Relaxed structures from a DFT study of B on Ge's site next to P on Ge's site in SiGe (F-43m); an ordered alloy

They can include metastable forms, forms that only their symmetry keeps from distorting, and reference structures, such as a clean host or a free molecule. Many lattices were held, and may come from another functional. Learned potentials proposed many of the starting structures, and made any amorphous part.

A supercell with the defect (1 B, 30 Ge, 1 P and 32 Si atoms), relaxed in r2SCAN:
64
Lattice="-0.0001 0 -11.0936 11.0935 0 0.0001 0 -11.0935 0" pbc="T T T"
Ge 0.007 -5.544 -11.092
Si 1.387 -9.707 -9.722
Si 6.916 -9.703 -9.724
Si 4.157 -6.953 -9.731
Si 9.704 -6.94 -9.699
Si 6.931 -4.16 -9.709
Si 1.396 -4.128 -9.716
Si 4.15 -1.388 -9.71
Si 9.729 -1.382 -9.737
Ge 2.763 -11.077 -8.305
Ge 0.024 -8.335 -8.304
Ge 5.545 -8.32 -8.322
Ge 2.776 -5.547 -8.32
Ge 8.319 -5.547 -8.321
Ge 5.543 -2.77 -8.32
Ge 11.08 -2.758 -8.308
Ge 8.327 -0.019 -8.313
Si 4.168 -9.705 -6.924
Si 9.755 -9.743 -6.885
Si 1.399 -6.951 -6.908
Si 6.941 -6.94 -6.936
Si 9.707 -4.167 -6.933
Si 4.15 -4.132 -6.916
Si 1.367 -1.368 -6.891
Si 6.903 -1.382 -6.911
Ge 8.332 -2.758 -5.56
Ge 2.76 -8.382 -5.504
Ge 8.336 -8.335 -5.522
Ge 0.005 -5.551 -5.541
Ge 5.548 -5.544 -5.539
Ge 2.783 -2.719 -5.47
P 0.052 -0.003 -5.494
Ge 5.493 -0.014 -5.491
Si 6.918 -9.707 -4.16
Si 4.159 -6.95 -4.154
Si 1.39 -4.163 -4.156
Si 6.924 -4.128 -4.151
Si 9.749 -1.368 -4.18
Si 9.732 -6.951 -4.148
Si 1.556 -9.894 -3.991
Si 3.994 -1.216 -3.992
Ge 8.335 -11.077 -2.784
Ge 0.042 -8.382 -2.786
Ge 5.496 -8.375 -2.757
Ge 2.781 -5.552 -2.766
Ge 8.32 -5.547 -2.771
Ge 0.076 -2.719 -2.764
Ge 5.498 -2.722 -2.791
B 2.771 -0.028 -2.776
Si 3.977 -9.866 -1.569
Si 1.554 -1.216 -1.553
Si 9.716 -9.705 -1.378
Si 1.393 -6.95 -1.388
Si 6.909 -6.953 -1.39
Si 4.162 -4.147 -1.385
Si 9.724 -4.131 -1.396
Si 6.93 -1.388 -1.396
Ge 5.494 -11.076 -0.053
Ge 2.789 -8.375 -0.05
Ge 0.056 -0.014 -0.053
Ge 8.319 -8.32 -0.002
Ge 5.543 -5.547 -0.003
Ge 8.32 -2.77 -0.004
Ge 2.756 -2.722 -0.048

A supercell with the defect (1 B, 30 Ge, 1 P and 32 Si atoms), relaxed in HSE06:
64
Lattice="-0.0001 0 -11.0936 11.0935 0 0.0001 0 -11.0935 0" pbc="T T T"
Ge 0.008 -5.544 -11.092
Si 1.387 -9.707 -9.722
Si 6.915 -9.704 -9.725
Si 4.156 -6.954 -9.732
Si 9.704 -6.94 -9.699
Si 6.931 -4.16 -9.709
Si 1.396 -4.127 -9.717
Si 4.151 -1.388 -9.709
Si 9.73 -1.381 -9.737
Ge 2.764 -11.077 -8.305
Ge 0.025 -8.335 -8.304
Ge 5.545 -8.32 -8.321
Ge 2.777 -5.547 -8.32
Ge 8.32 -5.547 -8.32
Ge 5.544 -2.771 -8.319
Ge 11.081 -2.759 -8.308
Ge 8.328 -0.019 -8.312
Si 4.169 -9.705 -6.924
Si 9.756 -9.744 -6.884
Si 1.399 -6.951 -6.908
Si 6.941 -6.94 -6.936
Si 9.708 -4.166 -6.933
Si 4.149 -4.13 -6.915
Si 1.364 -1.366 -6.889
Si 6.903 -1.381 -6.91
Ge 8.332 -2.759 -5.559
Ge 2.76 -8.384 -5.504
Ge 8.336 -8.334 -5.522
Ge 0.006 -5.551 -5.541
Ge 5.548 -5.544 -5.539
Ge 2.783 -2.717 -5.467
P 0.052 -0.002 -5.495
Ge 5.493 -0.015 -5.488
Si 6.918 -9.707 -4.16
Si 4.158 -6.951 -4.155
Si 1.39 -4.162 -4.156
Si 6.923 -4.127 -4.15
Si 9.751 -1.366 -4.182
Si 9.732 -6.951 -4.148
Si 1.553 -9.895 -3.993
Si 3.991 -1.213 -3.988
Ge 8.335 -11.077 -2.783
Ge 0.042 -8.384 -2.787
Ge 5.495 -8.377 -2.756
Ge 2.781 -5.553 -2.766
Ge 8.32 -5.547 -2.77
Ge 0.079 -2.717 -2.763
Ge 5.497 -2.721 -2.79
B 2.767 -0.027 -2.779
Si 3.973 -9.87 -1.573
Si 1.558 -1.214 -1.555
Si 9.716 -9.705 -1.378
Si 1.392 -6.951 -1.388
Si 6.908 -6.954 -1.39
Si 4.162 -4.147 -1.385
Si 9.725 -4.13 -1.398
Si 6.931 -1.388 -1.396
Ge 5.492 -11.075 -0.055
Ge 2.79 -8.377 -0.052
Ge 0.059 -0.015 -0.054
Ge 8.319 -8.32 -0.001
Ge 5.544 -5.548 -0.002
Ge 8.321 -2.771 -0.003
Ge 2.757 -2.721 -0.049

A supercell with the defect (1 B, 30 Ge, 1 P and 32 Si atoms), relaxed in PBEsol:
64
Lattice="-0.0001 0 -11.0936 11.0935 0 0.0001 0 -11.0935 0" pbc="T T T"
Si 1.386 -9.708 -9.723
Si 6.914 -9.703 -9.726
Si 4.156 -6.955 -9.733
Si 9.704 -6.94 -9.699
Si 6.931 -4.16 -9.709
Si 1.396 -4.126 -9.717
Si 4.15 -1.387 -9.711
Si 9.731 -1.381 -9.738
Ge 2.763 -11.077 -8.305
Ge 0.025 -8.334 -8.304
Ge 5.544 -8.319 -8.322
Ge 2.776 -5.548 -8.321
Ge 8.319 -5.546 -8.321
Ge 5.543 -2.77 -8.32
Ge 11.08 -2.757 -8.307
Ge 8.327 -0.019 -8.312
Si 4.169 -9.705 -6.924
Si 9.758 -9.745 -6.882
Si 1.401 -6.952 -6.906
Si 6.941 -6.94 -6.936
Si 9.708 -4.167 -6.932
Si 4.149 -4.13 -6.916
Si 1.367 -1.368 -6.889
Si 6.901 -1.381 -6.909
Ge 8.333 -2.757 -5.56
Ge 2.759 -8.388 -5.501
Ge 8.336 -8.334 -5.522
Ge 0.005 -5.552 -5.541
Ge 5.548 -5.543 -5.538
Ge 2.785 -2.717 -5.466
P 0.057 -0.001 -5.49
Ge 5.49 -0.015 -5.487
Si 6.917 -9.708 -4.161
Si 4.158 -6.952 -4.154
Si 1.391 -4.164 -4.156
Si 6.923 -4.126 -4.15
Si 9.751 -1.368 -4.18
Si 9.734 -6.952 -4.146
Si 1.561 -9.903 -3.986
Si 3.988 -1.21 -3.988
Ge 8.335 -11.077 -2.784
Ge 0.046 -8.388 -2.788
Ge 5.494 -8.379 -2.756
Ge 2.782 -5.553 -2.765
Ge 8.319 -5.548 -2.771
Ge 0.08 -2.717 -2.762
Ge 5.496 -2.719 -2.794
B 2.772 -0.029 -2.775
Si 3.969 -9.87 -1.578
Si 1.559 -1.21 -1.559
Si 9.716 -9.705 -1.377
Si 1.393 -6.952 -1.388
Si 6.906 -6.955 -1.391
Si 4.161 -4.145 -1.385
Si 9.724 -4.13 -1.397
Si 6.93 -1.387 -1.397
Ge 5.489 -11.072 -0.057
Ge 2.791 -8.379 -0.053
Ge 2.752 -2.719 -0.051
Ge 0.06 -0.016 -0.056
Ge 8.318 -8.319 -0.003
Ge 0.008 -5.543 0.001
Ge 5.543 -5.547 -0.004
Ge 8.32 -2.77 -0.003

A supercell with the defect (1 B, 30 Ge, 1 P and 32 Si atoms), relaxed in RPBE:
64
Lattice="-0.0001 0 -11.0936 11.0935 0 0.0001 0 -11.0935 0" pbc="T T T"
Ge 0.008 -5.543 -11.092
Si 1.386 -9.707 -9.723
Si 6.915 -9.704 -9.725
Si 4.155 -6.955 -9.733
Si 9.704 -6.94 -9.698
Si 6.931 -4.16 -9.709
Si 1.396 -4.125 -9.717
Si 4.15 -1.387 -9.71
Si 9.731 -1.38 -9.738
Ge 2.763 -11.077 -8.305
Ge 0.024 -8.335 -8.304
Ge 5.544 -8.319 -8.322
Ge 2.776 -5.548 -8.321
Ge 8.319 -5.546 -8.321
Ge 5.543 -2.769 -8.32
Ge 11.08 -2.756 -8.307
Ge 8.328 -0.018 -8.312
Si 4.169 -9.705 -6.924
Si 9.761 -9.748 -6.879
Si 1.401 -6.952 -6.906
Si 6.942 -6.94 -6.936
Si 9.708 -4.167 -6.932
Si 4.149 -4.13 -6.916
Si 1.364 -1.365 -6.886
Si 6.902 -1.38 -6.909
Ge 8.333 -2.757 -5.56
Ge 2.757 -8.388 -5.5
Ge 8.336 -8.335 -5.522
Ge 0.005 -5.551 -5.541
Ge 5.548 -5.543 -5.539
Ge 2.785 -2.716 -5.467
P 0.057 0 -5.49
Ge 5.49 -0.016 -5.487
Si 6.918 -9.708 -4.16
Si 4.158 -6.952 -4.155
Si 1.39 -4.163 -4.156
Si 6.924 -4.126 -4.15
Si 9.754 -1.365 -4.182
Si 9.734 -6.953 -4.145
Si 1.56 -9.906 -3.987
Si 3.987 -1.209 -3.987
Ge 8.335 -11.077 -2.784
Ge 0.046 -8.388 -2.789
Ge 5.493 -8.38 -2.755
Ge 2.781 -5.553 -2.765
Ge 8.319 -5.548 -2.771
Ge 0.08 -2.716 -2.761
Ge 5.495 -2.718 -2.795
B 2.77 -0.03 -2.777
Si 3.967 -9.873 -1.58
Si 1.56 -1.209 -1.56
Si 9.717 -9.705 -1.377
Si 1.392 -6.952 -1.388
Si 6.907 -6.955 -1.391
Si 4.161 -4.144 -1.385
Si 9.724 -4.13 -1.398
Si 6.93 -1.387 -1.397
Ge 5.488 -11.071 -0.058
Ge 2.792 -8.38 -0.054
Ge 2.752 -2.718 -0.052
Ge 0.06 -0.016 -0.057
Ge 8.318 -8.319 -0.002
Ge 5.543 -5.547 -0.004
Ge 8.32 -2.769 -0.004
